First-principles data

monoclinic Ga₂AlNAs₂ in Pm, neutral missing Al atom (next to 4 As), 24-atom host supercell, chemical potentials taken from the elemental phases | r2SCAN | E_form 2.87 eV
AlTaO₄, film with its surfaces parallel to the (001) planes, approx. thickness 10 Å, Se instead of the outermost O | LDA | calculated Eg^dir 1.384 eV